Simulation summary

* BaLu2O4 (space group Cmcm, #63): r2SCAN mass density 8.72 g/cm^3, energy relative to competing phases 45 meV atom⁻¹, E_coh per atom 6.68 eV per atom